First-principles data

WS$_2$ (tungsten disulphide) (#194), carriers: holes, per-atom: 0.1 | r2SCAN meta-GGA | r2SCAN superconducting transition temperature at a doping of 0.1 holes per atom 1.1 K | r2SCAN superconducting transition temperature from anisotropic theory with 0.1 holes per atom 1.3 K | e-ph coupling parameter for 0.1 doped holes per atom using the r²SCAN functional 0.42 | logarithmic average phonon frequency ω$_{log}$ at 0.1 holes per atom in r2SCAN 19.5 meV [measured: WS2 (2M): superconducting temperature = 8.8 K]
Be2 P2 Se1 Si1 (#119), carriers: holes, per-atom: 0.1 | r2SCAN meta-GGA | r2SCAN superconducting transition temperature at a doping of 0.1 holes per atom 12.0 K | r2SCAN superconducting transition temperature from anisotropic theory with 0.1 holes per atom 12.6 K | e-ph coupling parameter for 0.1 doped holes per atom using the r²SCAN functional 0.75 | logarithmic average phonon frequency ω$_{log}$ at 0.1 holes per atom in r2SCAN 27.1 meV
Ag2 S4 Si1 Sr1 (#23), carriers: holes, per-atom: 0.1 | r2SCAN meta-GGA | r2SCAN superconducting transition temperature at a doping of 0.1 holes per atom 0.3 K | r2SCAN superconducting transition temperature from anisotropic theory with 0.1 holes per atom 0.4 K | e-ph coupling parameter for 0.1 doped holes per atom using the r²SCAN functional 0.38 | logarithmic average phonon frequency ω$_{log}$ at 0.1 holes per atom in r2SCAN 9.9 meV
roquesite (copper indium disulfide), carriers: holes, per-atom: 0.1 | r2SCAN meta-GGA | r2SCAN superconducting transition temperature at a doping of 0.1 holes per atom 0.0 K | r2SCAN superconducting transition temperature from anisotropic theory with 0.1 holes per atom 0.0 K | e-ph coupling parameter for 0.1 doped holes per atom using the r²SCAN functional 0.17 | logarithmic average phonon frequency ω$_{log}$ at 0.1 holes per atom in r2SCAN 13.4 meV
WSe$_2$ (tungsten(IV) selenide) (#194), carriers: holes, per-atom: 0.1 | r2SCAN meta-GGA | r2SCAN superconducting transition temperature at a doping of 0.1 holes per atom 5.2 K | r2SCAN superconducting transition temperature from anisotropic theory with 0.1 holes per atom 6.8 K | e-ph coupling parameter for 0.1 doped holes per atom using the r²SCAN functional 0.75 | logarithmic average phonon frequency ω$_{log}$ at 0.1 holes per atom in r2SCAN 11.4 meV
GaAl2As3 (I-4m2), carriers: holes, per-atom: 0.1 | r2SCAN meta-GGA | r2SCAN superconducting transition temperature at a doping of 0.1 holes per atom 0.6 K | r2SCAN superconducting transition temperature from anisotropic theory with 0.1 holes per atom 0.6 K | e-ph coupling parameter for 0.1 doped holes per atom using the r²SCAN functional 0.40 | logarithmic average phonon frequency ω$_{log}$ at 0.1 holes per atom in r2SCAN 16.1 meV
As4 Ga2 Mg1 Si1 (#31), carriers: holes, per-atom: 0.1 | r2SCAN meta-GGA | r2SCAN superconducting transition temperature at a doping of 0.1 holes per atom 0.7 K | r2SCAN superconducting transition temperature from anisotropic theory with 0.1 holes per atom 0.6 K | e-ph coupling parameter for 0.1 doped holes per atom using the r²SCAN functional 0.42 | logarithmic average phonon frequency ω$_{log}$ at 0.1 holes per atom in r2SCAN 13.7 meV
CuAsS2 (Pnma), carriers: holes, per-atom: 0.1 | r2SCAN meta-GGA | r2SCAN superconducting transition temperature at a doping of 0.1 holes per atom 0.2 K | r2SCAN superconducting transition temperature from anisotropic theory with 0.1 holes per atom 0.2 K | e-ph coupling parameter for 0.1 doped holes per atom using the r²SCAN functional 0.34 | logarithmic average phonon frequency ω$_{log}$ at 0.1 holes per atom in r2SCAN 12.6 meV